Relaxed structures from a DFT study of Bi on Al's site in Al7BN8 (Cm)

They can include metastable forms and reference structures, such as a clean host or a free molecule. Learned potentials proposed many of the starting structures, and made any amorphous part.

A periodic cell (Al41B6BiN48, charge -2), relaxed in r2SCAN with forces of up to 0.29 eV/Å left:
96
Lattice="9.7657 0 0.0055 4.8829 -9.1373 0.0027 -0.0177 0 -10.5579" pbc="T T T"
N 8.017 -9.131 -10.514
Al 9.891 -9.123 -10.549
Al 14.574 -9.136 -10.514
N 12.884 -6.095 -10.525
Al 4.861 -3.009 -10.531
N 7.995 -2.992 -10.521
Al 9.871 -3.042 -10.495
N 5.604 -7.584 -9.894
N 10.385 -7.582 -9.698
Al 7.446 -7.537 -9.725
Al 12.254 -7.631 -9.622
Al 2.46 -4.61 -9.624
N 10.341 -4.601 -9.62
N 5.471 -4.511 -9.634
Al 7.357 -4.504 -9.637
Al 2.484 -1.467 -9.592
N 5.489 -1.515 -9.63
Al 7.392 -1.462 -9.607
N 10.383 -1.508 -9.602
N 8.038 -7.274 -8.042
Al 9.854 -7.512 -7.896
Al 9.739 -4.56 -7.853
Bi 4.885 -7.842 -7.841
N 12.451 -7.234 -7.753
N 2.995 -4.632 -7.802
Al 4.906 -4.493 -7.847
N 7.863 -4.335 -7.801
Al 9.717 -1.587 -7.842
Al 4.976 -1.469 -7.846
N 7.816 -1.744 -7.729
N 3.088 -1.47 -7.735
Al 12.243 -9.098 -7.104
N 10.38 -9.07 -7.012
Al 7.369 -5.968 -6.992
N 10.505 -5.988 -6.951
B 12.096 -5.986 -7.001
N 10.36 -3.106 -6.979
N 5.653 -2.978 -6.996
B 7.285 -3.041 -7.028
Al 2.427 -3.085 -6.948
N 5.581 -5.786 -6.848
B 2.411 -0.577 -6.652
N 1.021 -0.546 -6.687
N 7.838 -3.064 -5.362
Al 9.798 -9.135 -5.28
N 12.88 -9.132 -5.313
N 12.727 -6.053 -5.333
Al 9.729 -3.067 -5.256
Al 4.981 -3.044 -5.255
N 3.039 -0.095 -5.304
N 7.991 -6.095 -5.231
Al 9.853 -6.074 -5.227
Al 4.854 -6.046 -5.237
N 3.092 -3.056 -5.219
Al 0.095 -0.068 -5.152
N 5.49 -7.603 -4.364
Al 7.369 -7.606 -4.382
N 10.372 -7.632 -4.361
Al 12.253 -7.629 -4.398
Al 7.338 -4.597 -4.355
N 5.493 -1.5 -4.355
Al 7.366 -1.5 -4.399
N 5.465 -4.552 -4.297
Al 2.469 -4.543 -4.317
N 10.361 -4.543 -4.314
Al 2.458 -1.608 -4.27
N 10.345 -1.611 -4.245
N 12.804 -7.724 -2.563
Al 4.959 -7.622 -2.568
Al 9.822 -7.598 -2.59
Al 9.823 -4.567 -2.554
Al 4.928 -4.518 -2.553
Al 4.948 -1.525 -2.581
N 7.894 -1.397 -2.555
N 7.911 -7.506 -2.537
N 7.909 -4.661 -2.525
N 3.02 -4.426 -2.471
N 3.032 -1.664 -2.464
Al 9.8 -1.529 -2.509
N 10.561 -9.128 -1.767
N 5.694 -6.05 -1.771
B 7.325 -0.005 -1.761
Al 7.365 -9.132 -1.671
N 10.424 -6.09 -1.73
Al 12.262 -6.106 -1.694
B 7.339 -6.018 -1.728
N 10.577 -3.052 -1.68
B 2.45 -3.042 -1.665
N 5.531 -3.018 -1.689
Al 7.37 -3.017 -1.69
N 0.641 -0.01 -1.703
N 12.711 -9.136 -0.262
N 7.881 -6.004 -0.227
N 2.98 -3.038 -0.078
Al 9.767 -6.083 -0.012
Al 5.004 -6.028 -0.02
